| compound | space group | theory | average volume per atom [A^3/atom] |
|---|---|---|---|
| AuCu8 | Immm, orthorhombic | PET-OMAD-S (machine-learned potential) | 12 |